Rh<sub>3</sub>Pt<sub>3</sub>Au<sub>2</sub>Zn<sub>4</sub> [I4/mmm, no. 139], -2.4% uniaxial deformation along [001] by DFT-PBEsol -> mean atomic volume 14.2 Å³ per atom